Computed values

RbBrCl₂ [R3̄m] by PET-MAD-S 1.6 (machine-learned potential) → K0 13 GPa